First-principles data

Compound, Symmetry, System, Method, Remark, Result
Ru2NiAl, "Fm-3m, no. 225", -, optPBE-vdW, -, cell volume per atom 13.1 Å3/atom
open-framework Si (Si24), Cmcm, +2.25% shear strain between [010] and [100], DFT (r2SCAN), -, E(ε) − E(0) 1.838 meV/atom; shear component of the stress tensor 1.208 GPa
Na2H2Te, "C2/c, no. 15", -, DFT-PBEsol, doubtful, hole effective mass (harmonic mean over directions) 1.338 m₀
Cd3GeS3Te, "Amm2, no. 38", -3% biaxial strain in the (001) plane, DFT-PBEsol, -, average electron effective mass 0.29 m₀
Mn5Co3B8, "Cm, no. 8", -, DFT (r2SCAN), -, density 6.890 g/cm3; mean nearest-neighbour distance 1.966 angstrom; a 8.032 angstrom; b-axis lattice constant 5.928 angstrom; c 5.446 angstrom; interaxial angle β in the conventional cell 90.35 degrees
YZnAl, "Imm2, no. 44", -, DFT-PBEsol, -, ΔHf -0.48 eV atom⁻¹
Ir2PtMn, "Pmmm, no. 47", on the lattice of Co2PtMn, DFT-PBEsol, -, mean nearest-neighbour distance 2.482 angstrom; mean Ir-site bond distance (CN = 12) 2.546 angstrom
pyrite-type PtN2, -, -1.5% biaxial strain in the (111) plane, DFT (r2SCAN), -, average electron effective mass 0.46 m₀